Calculated properties

Within HISS, a Cu_i center in corundum (alumina) (net magnetization 1 μB (q = +2), 0 μB (q = +1)) is found to have a mass-weighted lattice relaxation ΔQ between the +2 and +1 charge states of 1.41 amu^½ Å and a largest single-atom relaxation between charge states +2 and +1 of 0.13 angstrom.